Computed values

amorphous InGaZnO4 with a low mass density of 4.75 g cm⁻³, O atom (bonded to 1 In, 1 Ga and 1 Zn; 2.71 Å from the defect) at interstitial H (charge -1; as H on metal; nearest metals Ga at 1.6 Å, Ga at 2.0 Å, Ga at 2.8 Å, Zn at 3.3 Å and In at 3.4 Å) | HSE06 on r²SCAN geometries (remark: such values missed their lab check; a learned potential made the glass; usually not the lowest form at this charge) | ¹⁷O QCC (C_Q): 6.26 MHz
amorphous In-Ga-Zn oxide (In:Ga:Zn = 10:1:1), O atom (bonded to 3 In and 1 Ga; 3.51 Å from the defect) at interstitial H (charge +1; as a hydroxyl; nearest metals In at 2.6 Å, In at 2.6 Å, In at 3.0 Å, In at 3.1 Å and In at 3.2 Å) | DFT-r2SCAN (remark: such values missed their lab check; a learned potential made the glass; includes a lasting rearrangement of the glass) | ¹⁷O QCC (C_Q): 3.56 MHz | EFG asymmetry parameter η: 0.19